Calculated properties

α-cristobalite SiO2(101) with a single-silanol density of 4.9 nm⁻², reaction In-O-H* + Ti(OMe)4 → In-O-Ti(OMe)3* + MeOH (next cycle's ligand exchange; following O-H* + InMe3 → O-InMe2* + CH4 and then O-InMe2* + H2O → O-InMe(OH)* + CH4 and then O-InMe(OH)* + H2O → O-In(OH)2* + CH4; the grafted In is bonded to one O and one OH of the surface), 1.63 nm² supercell
functional: transition-state theory on rev-vdW-DF2//r2SCAN+rVV10
remark: r2SCAN+rVV10 missed its lab check on barriers; the products lie above the transition state; the starting surface has a lower form
base-10 logarithm of the forward reaction rate constant (s⁻¹) from the adsorbed complex at 100 °C: 3.1
base-10 logarithm of the forward reaction rate constant (s⁻¹) from the adsorbed complex at 200 °C: 5.2
base-10 logarithm of the forward reaction rate constant (s⁻¹) from the adsorbed complex at 300 °C: 6.7
base-10 logarithm of the forward reaction rate constant (s⁻¹) from the adsorbed complex at 400 °C: 7.6